Computed values

formula, case, theory, remark, result
aqueous oxidation of the Si-Si bond of Si(OH)-Si under the dimer of a nine-atom cage cut from Si(100) and capped with H (a cluster model of silicon) by H2O2, "3 further explicit waters, etchant at 1 mol/L, multistep oxidation", ωB97M-V/SMD//B3LYP-D4, this method missed its lab check; the change with temperature is unreliable, "Gibbs energy barrier at 80 °C (largest rise from the reactants or any minimum reached first) 102.1 kJ/mol; log10 of the Eyring rate per bond in s⁻¹ (80 °C, 1 mol/L of etchant) -2.2"
aqueous cleavage of the B-N bond of B(OH)2-NHB(NH2)2 (a cluster model of boron nitride) by F⁻, "3 further explicit waters, etchant at 1 mol/L, associative path", ωB97M-V/SMD//B3LYP-D4, this method missed its lab check; the change with temperature is unreliable, "Gibbs energy barrier at 80 °C (largest rise from the reactants or any minimum reached first) 85.4 kJ/mol; log10 of the Eyring rate per bond in s⁻¹ (80 °C, 1 mol/L of etchant) 0.2"
Si-H cleavage by H2F3⁻(aq) in SiH(SiH3)2-H (cluster model for Si), "3 further explicit waters, etchant at 1 mol/L, associative path", ωB97M-V/SMD//B3LYP-D4, this method missed its lab check; the change with temperature is unreliable, "Gibbs energy barrier at 80 °C (largest rise from the reactants or any minimum reached first) 90.1 kJ/mol; log10 of the Eyring rate per bond in s⁻¹ (80 °C, 1 mol/L of etchant) -0.5"
the aqueous cleavage of the In-O bond of InF2(H2O)-OIn(OH)2(H2O) (a cluster model of In2O3) by HCl, "3 further explicit waters, etchant at 1 mol/L, its parts already together, a path on which the metal first binds the new group", ωB97M-V/SMD//B3LYP-D4, "this method missed its lab check; the change with temperature is unreliable; the metal has fewer neighbors than in many solids, so may react far more easily than its film; the metal may hold too few waters; ωB97M-V's barriers on metals are below measured ones; forms with a further bridge, which can be much lower, were left out", "Gibbs energy barrier at 80 °C (largest rise from the reactants or any minimum reached first) 54.6 kJ/mol; log10 of the Eyring rate per bond in s⁻¹ (80 °C, 1 mol/L of preassociated etchant) 4.8"
the aqueous cleavage of the Si-O bond of Si(OH)3-OSi(OSiH3)3 (a cluster model of SiO2) by F⁻, "3 further explicit waters, etchant at 1 mol/L, associative path", ωB97M-V/SMD//B3LYP-D4, this method missed its lab check; the change with temperature is unreliable, "Gibbs energy barrier at 80 °C (largest rise from the reactants or any minimum reached first) 57.0 kJ/mol; log10 of the Eyring rate per bond in s⁻¹ (80 °C, 1 mol/L of etchant) 4.4"
Al–O bond cleavage by HCl in the aluminum silicate cluster model Al(OH)2(H2O)-OSi(OH)3 in aqueous solution, "3 further explicit waters, etchant at 1 mol/L, its parts already together, a path on which the metal first binds the new group", ωB97M-V/SMD//B3LYP-D4, "this method missed its lab check; the change with temperature is unreliable; the metal has fewer neighbors than in many solids, so may react far more easily than its film; the metal may hold too few waters; ωB97M-V's barriers on metals are below measured ones; forms with a further bridge, which can be much lower, were left out", "Gibbs energy barrier at 80 °C (largest rise from the reactants or any minimum reached first) 44.1 kJ/mol; log10 of the Eyring rate per bond in s⁻¹ (80 °C, 1 mol/L of preassociated etchant) 6.3"
H3O⁺-assisted cleavage of the Ta–O bond by HF in water for the TaO(OH)2-OTaO(OH)2 cluster model of Ta2O5, "3 further explicit waters, etchant at 1 mol/L, its parts already together, a path on which the metal first binds the new group", ωB97M-V/SMD//B3LYP-D4, "this method missed its lab check; the change with temperature is unreliable; the metal has fewer neighbors than in many solids, so may react far more easily than its film; the metal may hold too few waters; ωB97M-V's barriers on metals are below measured ones; forms with a further bridge, which can be much lower, were left out", "Gibbs energy barrier at 80 °C (largest rise from the reactants or any minimum reached first) 71.8 kJ/mol; log10 of the Eyring rate per bond in s⁻¹ (80 °C, 1 mol/L of preassociated etchant) 2.2"
H2F3⁻-mediated Si–N bond breaking in the Si(NHSiH3)3-NH2 cluster model of silicon nitride in water, "3 further explicit waters, etchant at 1 mol/L, associative path", ωB97M-V/SMD//B3LYP-D4, this method missed its lab check; the change with temperature is unreliable; ωB97M-V's Si-N barriers are far below those from measured etch rates, "Gibbs energy barrier at 80 °C (largest rise from the reactants or any minimum reached first) 30.2 kJ/mol; log10 of the Eyring rate per bond in s⁻¹ (80 °C, 1 mol/L of etchant) 8.4"
"reaction [Ga(OH)3–NH2]⁻(aq) + HF(aq) (Ga–N cleavage, cluster model of GaN in alkali)", "3 further explicit waters, etchant at 1 mol/L, a path on which the metal first binds the new group", ωB97M-V/SMD//B3LYP-D4, "this method missed its lab check; the change with temperature is unreliable; the metal has fewer neighbors than in many solids, so may react far more easily than its film; the metal may hold too few waters; ωB97M-V's barriers on metals are below measured ones", "Gibbs energy barrier at 80 °C (largest rise from the reactants or any minimum reached first) 16.9 kJ/mol; log10 of the Eyring rate per bond in s⁻¹ (80 °C, 1 mol/L of etchant) 10.4"
oxidation of the Ge–Si bond in the SiGe cluster model GeF3-SiH3 by HO2⁻ in water, "3 further explicit waters, etchant at 1 mol/L, multistep oxidation", ωB97M-V/SMD//B3LYP-D4, this method missed its lab check; the change with temperature is unreliable; ωB97M-V's barriers for Ge and SiGe are far above those from measured etch rates, "Gibbs energy barrier at 80 °C (largest rise from the reactants or any minimum reached first) 78.5 kJ/mol; log10 of the Eyring rate per bond in s⁻¹ (80 °C, 1 mol/L of etchant) 1.3"
the aqueous cleavage of the Si-Br bond of SiH2(SiH3)-Br (a cluster model of silicon after a halogen's etch) by acid hydrolysis with H3O⁺, "3 further explicit waters, etchant at 1 mol/L, associative path", ωB97M-V/SMD//B3LYP-D4, "this method missed its lab check; the change with temperature is unreliable; rough, as its top isn't a saddle; probably too high, as the hydronium must stay beside the bond", "Gibbs energy barrier at 80 °C (largest rise from the reactants or any minimum reached first) 65.4 kJ/mol; log10 of the Eyring rate per bond in s⁻¹ (80 °C, 1 mol/L of etchant) 3.2; Gibbs energy barrier at 160 °C (largest rise from the reactants or any minimum reached first) 81.7 kJ/mol; log10 of the Eyring rate per bond in s⁻¹ (160 °C, 1 mol/L of etchant) 3.1"
aqueous Y-O scission with OH⁻ as the etching species (YCl2(H2O)-OY(OH)2(H2O) cluster for Y2O3), "3 further explicit waters, etchant at 1 mol/L, hydrolysis", ωB97M-V/SMD//B3LYP-D4, "this method missed its lab check; the change with temperature is unreliable; rough, as its top isn't a saddle; the metal has fewer neighbors than in many solids, so may react far more easily than its film; the metal may hold too few waters; ωB97M-V's barriers on metals are below measured ones; forms with a further bridge, which can be much lower, were left out", "Gibbs energy barrier at 80 °C (largest rise from the reactants or any minimum reached first) 57.5 kJ/mol; log10 of the Eyring rate per bond in s⁻¹ (80 °C, 1 mol/L of etchant) 4.4"
the aqueous cleavage of the Si-N bond of Si(NH2)3-NHSiH3 (a cluster model of silicon nitride) by F⁻, "3 further explicit waters, etchant at 1 mol/L, associative path", ωB97M-V/SMD//B3LYP-D4, this method missed its lab check; the change with temperature is unreliable; ωB97M-V's Si-N barriers are far below those from measured etch rates, "Gibbs energy barrier at 80 °C (largest rise from the reactants or any minimum reached first) 97.0 kJ/mol; log10 of the Eyring rate per bond in s⁻¹ (80 °C, 1 mol/L of etchant) -1.5"
"SiH(NH2)2–NHSiH3 + H3PO4 reaction in water (Si–N cleavage, cluster model of H-rich nitride or polysilazane)", "3 further explicit waters, etchant at 1 mol/L, associative path", ωB97M-V/SMD//B3LYP-D4, "this method missed its lab check; the change with temperature is unreliable; probably overstates the barrier, as another protonated group would leave first; ωB97M-V's Si-N barriers are far below those from measured etch rates", "Gibbs energy barrier at 80 °C (largest rise from the reactants or any minimum reached first) 24.7 kJ/mol; log10 of the Eyring rate per bond in s⁻¹ (80 °C, 1 mol/L of etchant) 9.2; Gibbs energy barrier at 160 °C (largest rise from the reactants or any minimum reached first) 34.4 kJ/mol; log10 of the Eyring rate per bond in s⁻¹ (160 °C, 1 mol/L of etchant) 8.8"
aqueous cleavage of the Si-As bond of Si(OH)3-AsH2 (a cluster model of arsenic-doped silicon) by HF2⁻, "3 further explicit waters, etchant at 1 mol/L, associative path", ωB97M-V/SMD//B3LYP-D4, this method missed its lab check; the change with temperature is unreliable, "Gibbs energy barrier at 80 °C (largest rise from the reactants or any minimum reached first) 67.4 kJ/mol; log10 of the Eyring rate per bond in s⁻¹ (80 °C, 1 mol/L of etchant) 2.9"
"aqueous cleavage of the Si-C bond of Si(OH)3-CH2OH (a cluster model of a low-k film, as made or after a plasma) by water", "3 further explicit waters, in pure water, associative path", ωB97M-V/SMD//B3LYP-D4, this method missed its lab check; the change with temperature is unreliable, "Gibbs energy barrier at 80 °C (largest rise from the reactants or any minimum reached first) 179.2 kJ/mol; log10 of the Eyring rate per bond in s⁻¹ (80 °C, in pure water) -13.6; Gibbs energy barrier at 160 °C (largest rise from the reactants or any minimum reached first) 193.9 kJ/mol; log10 of the Eyring rate per bond in s⁻¹ (160 °C, in pure water) -10.4"